First-principles data

formula; space group; system; method; remark; result
BeS5Zn4; I-4m2, tetragonal; -; HSE; -; net magnetic moment 0.00 μB per atom
Co5Fe6Mn; Cmmm, orthorhombic; point defect S_{i}; r²SCAN; -; "binding energy of one added S atom -2.56 eV; volume that one added S atom takes up 16.5 Å³; change of the cell's net moment with one S atom added -1.39 μB"
Ba24GeMn7O40; I-4m2, tetragonal; -; r2SCAN+U; -; "largest atomic moment 2.36 μB; magnetisation 0.03 T; lead of parallel spins over the best other order -3 meV per magnetic atom"
AsIn3S3; Cm, monoclinic; (001) surface; r²SCAN; perhaps lowered by a distortion; surface energy 0.48 J/m²
AlSe3Y4; Pm-3m, cubic; -; r2SCAN+rVV10; -; volume 24.5 Å³ per atom
Ca3GeN3; R-3; -; r2SCANh; -; net magnetic moment 0.00 μB per atom
CaSnO2; Pmmn; -; r2SCAN+rVV10; -; formation energy -2.23 eV per atom
Ga7N8Sc; Cm, monoclinic; -; r²SCAN; -; formation energy -0.77 eV per atom